{"formula": "Ca8Rh3Au2", "sg": "Cmmm", "xc": "DFT (r2SCAN)", "width of hyperbolic range [eV]": 0.00, "mean interband ε2 from 800 to 2500 nm": 36}
{"formula": "BaCa3Al8", "sg": "R3m", "xc": "DFT (r2SCAN)", "width of hyperbolic range [eV]": 0.00, "mean interband ε2 from 800 to 2500 nm": 38}
{"formula": "CaLaMg10", "sg": "Pmmm", "xc": "DFT (r2SCAN)", "width of hyperbolic range [eV]": 0.00, "mean interband ε2 from 800 to 2500 nm": 46}
{"formula": "RhIn2Sn", "sg": "Cmcm", "xc": "DFT (r2SCAN)", "width of hyperbolic range [eV]": 0.00, "mean interband ε2 from 800 to 2500 nm": 48}
{"formula": "MnCu3", "sg": "I4/mmm", "xc": "DFT (r2SCAN)", "width of hyperbolic range [eV]": 0.00, "mean interband ε2 from 800 to 2500 nm": 17}
{"formula": "Ti4Nb3Al", "sg": "P4/mmm", "xc": "DFT (r2SCAN)", "width of hyperbolic range [eV]": 0.00, "mean interband ε2 from 800 to 2500 nm": 68}
{"formula": "Y3RhCu2", "sg": "P4/mmm", "xc": "DFT (r2SCAN)", "width of hyperbolic range [eV]": 0.00, "mean interband ε2 from 800 to 2500 nm": 28}
{"formula": "Y2Ni4In3", "sg": "Cmce", "xc": "DFT (r2SCAN)", "width of hyperbolic range [eV]": 0.00, "mean interband ε2 from 800 to 2500 nm": 36}
{"formula": "YMg4Au2", "sg": "P42/mnm", "xc": "DFT (r2SCAN)", "width of hyperbolic range [eV]": 0.00, "mean interband ε2 from 800 to 2500 nm": 51}
{"formula": "Ho2Cu2In", "sg": "P4/mbm", "xc": "DFT (r2SCAN)", "width of hyperbolic range [eV]": 0.00, "mean interband ε2 from 800 to 2500 nm": 32}
{"formula": "LaAu6In2", "sg": "Immm", "xc": "DFT (r2SCAN)", "width of hyperbolic range [eV]": 0.00, "mean interband ε2 from 800 to 2500 nm": 49}
{"formula": "La2ZnAl7", "sg": "P4mm", "xc": "DFT (r2SCAN)", "width of hyperbolic range [eV]": 0.00, "mean interband ε2 from 800 to 2500 nm": 41}
{"formula": "BaAu3Sn4", "sg": "P4/mmm", "xc": "DFT (r2SCAN)", "width of hyperbolic range [eV]": 0.00, "mean interband ε2 from 800 to 2500 nm": 33}
{"formula": "La4AsP2Te", "sg": "P2/m", "xc": "r2SCAN+rVV10", "width of hyperbolic range [eV]": 0.00, "mean interband ε2 from 800 to 2500 nm": 1.1}
{"formula": "ScRhIn", "sg": "Cmcm", "xc": "DFT (r2SCAN)", "width of hyperbolic range [eV]": 0.00, "mean interband ε2 from 800 to 2500 nm": 31}
{"formula": "LaRu2AlC", "sg": "Cmcm", "xc": "DFT (r2SCAN)", "width of hyperbolic range [eV]": 0.00, "mean interband ε2 from 800 to 2500 nm": 33}